Simulation summary

DFT (PBEsol) run on La2Y2PSbBi2 in P2/m, +1.2% biaxial strain in the (100) plane finished: volume = 30.5 Å³/atom